First-principles data

Crystal & Symmetry & System & Theory & Remark & net spin magnetization integrated over the cell [μB] & Largest local magnetic moment (spin contribution) [μB] \\
\hline
KLiAgI$_3$ & Pmm2 & V$_\text{Li}^{×}$, cell size N$_{atoms}$ = 24 & DFT (PBE) & doubtful: the moment doesn't fit the electron count, so bands are partly filled on this k-mesh & 0.770 & 0.054 \\